First-principles data

Within r²SCAN+rVV10, a Br atom (in Br3Ti; bonded to Ti) of reacted TiBr4 (split into Br3Ti (on Si) and Br (on Si)) on unpassivated silicon (100) in the p(2×2) tilted-dimer structure (coverage = 0.85/nm2) (remark: other products may be lower) is found to have a bromine–titanium bond length of 2.35 angstrom and a height h above the top non-H atom of the adsorbate-free slab of 3.7 angstrom. Within r2SCAN meta-GGA, an Sn atom inserted into amorphous TaN (initially placed in the largest voids and relaxed, averaged over sites) (remark: a learned potential made the glass) is found to have a Sn Bader charge at the local minimum of 0.00 e, a Bader volume of Sn at its equilibrium site of 20.3 Å^3, a local magnetic moment of Sn in the relaxed position of 0.0 Bohr magnetons and a minimum interatomic distance to Sn at its resting site of 2.42 angstrom.